(100) ScZrSi surface (P4/nmm, tetragonal), 8.0 Å film; WC; work function: 2.73 eV
Ti2MoSb (P4/mmm); r²SCAN; density of states within about 0.4 eV of the Fermi level: 0.658 states/eV per atom
Cd$_2$SeTe (P4/nmm, tetragonal); DFT-LDA; density of states within about 0.2 eV of the Fermi level: 0.395 states/eV per atom
Y$_6$N$_5$F, (010) slab, about 10 Å thick ({110} on the underlying cubic axes); mBEEF; work function: 3.03 eV
CaNiCN, (100) slab, about 9 Å thick (on the ordered crystal's own axes), with Sr for the outermost Ca; MS-B86bl; work function: 2.28 eV
PtAl$_3$ (Cmcm, orthorhombic); LAK; density of states within about 0.4 eV of the Fermi level: 0.248 states/eV per atom
(10$\bar{1}$1) Ti$_{10}$Sn$_7$ surface (P$\bar{3}$1m, trigonal), 8.7 Å film; HSE (remark: doubtful: it includes the strain energy of another functional's geometry); surface energy: 1.45 J/m2
1T-VSe$_2$ (P$\bar{3}$m1, trigonal), substitutional tellurium impurity at the selenium site (Te$_\text{Se}$), 1 in 18; TM (remark: doubtful: it includes the strain energy of another functional's geometry); substitution energy: 0.61 eV